Calculated properties

Crystal & Symmetry & System & Theory & Result \\
\hline
HfZrO4 & Pc & Ga on Hf's site next to La on Zr's site, an ordered alloy & HSE06 & metastable (−/2−) CTL above the VBM 1.22 eV; metastable (−/2−) CTL below the CBM 4.36 eV; metastable (2−/3−) CTL above the VBM 5.55 eV; metastable (2−/3−) CTL below the CBM 0.04 eV \\
anatase (TiO$_2$) & - & complex formed by Y replacing Ti and N replacing O & HSE06 & metastable (0/−) CTL above the VBM 2.42 eV; metastable (0/−) CTL below the CBM 1.23 eV; metastable (−/2−) CTL above the VBM 2.13 eV; metastable (−/2−) CTL below the CBM 1.51 eV \\